First-principles data

Formula & Case & Method & Remark & Result \\
\hline
aqueous conversion of [Cu(C6H5N3)(H2O)5]²⁺ (octahedral, doublet, ligand bound by 1 ring N, protonated at ring N) to [Cu(C6H5N3)(H2O)4]²⁺ (square pyramidal, doublet, ligand bound by 1 ring N, protonated at ring N) & balanced by liquid water; ligand, in any protonation state: benzotriazole & LC-ωPBE-D3(BJ)/SMD//B3LYP-D4 with no outer waters & not checked against measurements; a structure keeps a stray imaginary mode & standard ΔG at 25 °C 0.0 kJ/mol \\
initially bare amorphous InGaZnO$_4$ surface at an adsorbed HCl coverage of 1.7 nm⁻² & periodic surface cell, 1.16 nm² in area & RPBE//r2SCAN+rVV10 & a rebuilt layer, which a real surface needn't reach; one patch of a glass that a learned potential made & vacuum-level shift ΔE$_{vac}$ from the unmodified surface, with the slab-interior potential as reference 0.24 eV \\
shorted TiN/PbTiO$_3$/TiN ferroelectric capacitor (tetragonal P4mm film, all layers (001)-oriented) & 16 cation planes thick, ending in TiO2 below and PbO above, rock-salt TiN strained to fit the film, abrupt single-domain model, polarized toward the top interface & TASK on r2SCAN+rVV10 geometries & the same calculation in HSE06 missed its lab check; the electrode is strained by up to 8.1%; sensitive to the k-mesh; carriers spilled into the film in r2SCAN+rVV10, so barriers and fields reflect a pinned band edge, not the interface & conduction-band offset from the electrode Fermi level (P away from the interface) -0.04 eV; n-type Schottky barrier with polarisation pointing towards the interface -0.19 eV; hole injection barrier at the electrode from which the polarization points away 2.57 eV; depth of the valence-band maximum below the electrode Fermi level (P toward the interface) 2.73 eV \\
fluorinated (0001) face of wurtzite-phase ZnO carrying 5.6 bridging fluorine atoms per square nanometer, after adsorbing 0.9 molecules of HF per square nanometer & removal of one surface atom as ZnF2(g), periodic surface cell, 1.08 nm² in area & r2SCAN+rVV10 & not checked against measurements; a rebuilt layer, which a real surface needn't reach; an upper bound; the polar slab has an unscreened field & energy of removal at the most favourable site found, using surface ligands where any are needed 4.46 eV \\